DFT results

According to OFR2, tetragonal Ta₃Ru (space group #123) has a theoretical E_gap of 0.00 eV.

According to PET-OMAD-S (machine-learned potential), trigonal BaBePH (space group #156) has a volume of 16.8 A^3/atom.

At the TM level, tetragonal MgAg₂SiSe₄ (space group #121) (-3% uniaxial strain along [001]) shows a theoretical smallest direct gap of 1.022 eV.

According to DFT-r2SCAN, orthorhombic Si₄GeSn₃ (space group #35) (+1.5% biaxial strain in the (001) plane) has a density of states within about 0.2 eV of the Fermi energy of 0.013 states/eV per atom, a total energy per atom referenced to zero strain of 4.194 meV/atom and a mean biaxial stress (tension positive) of 1.718 GPa.

According to r2SCAN+D3(BJ), cubic NSe₂ (space group #204) has a D_calc of 4.100 g/cm3, an average nearest-neighbour interatomic distance of 1.707 Å, an a-axis lattice constant of 9.419 Å and a mean first-shell distance at the Se site of 1.707 Å.

At the DFT-r2SCAN level, monoclinic K₆Ag₂IBr₃ (space group #5) shows a lowest ω_opt(Γ) (< 0 if imaginary) of 31.48 cm⁻¹.

According to WC, rhombohedral Ca₂ZrPbO₆ (space group #146) has a volume of 13.8 A^3/atom.

At the G0W0+BSE level, monoclinic NaAgF₂ (space group #11) (+2% uniaxial strain along [100]) shows a lowest direct exciton binding energy of 1.341 eV, a photon energy of the first optically allowed exciton resonance of 3.163 eV and a n(589 nm) with excitonic effects of 1.656.